* cubic RbTaBr6 (F-43m): HSEsol net magnetic moment μ 0.00 μ_B/atom
* tetragonal BaVHO2 (P4/mmm): r2SCAN largest site-resolved magnetic moment 1.38 μ_B, net magnetization 0.00 T, energy of the lowest non-ferromagnetic order relative to the ferromagnetic state -137 meV per magnetic atom
* TaNb2S6 (R-3m): r²SCAN+D3 cell volume per atom 19.4 Å³/atom
* rhombohedral Pt3B2 (R32): r2SCAN theoretical density 15.87 g/cm3, energy relative to competing phases 102 meV atom⁻¹, cohesive energy (E_coh) 6.04 eV per atom, D(EF) 0.18 per eV per atom
* tetragonal MnCrAsO6 (P-421m): PBE+U enthalpy of formation -1.80 eV per atom
* gamma-lithium iron dioxide: r²SCAN+U calculated band gap 2.51 eV
* La6Ru3I2 (P-3m1): PBEsol net magnetic moment μ 0.00 μ_B/atom
* Ruddlesden-Popper Sr2ZrO4: r2SCAN cell volume per atom 15.5 Å³/atom